Calculated properties

BEEF-vdW predicts that neutral La on the Zn site (LaZn) (8-fold site) in La2Au3Zn6 (P31m) (33 atoms/cell) has a density of states within about 0.4 eV of the Fermi level of 0.592 states/eV per atom.
BEEF-vdW gives Mg4Hf4Cu3AgIn4 (P-43m) (remark: doubtful) a density of states within about 0.4 eV of the Fermi level of 0.447 states/eV per atom.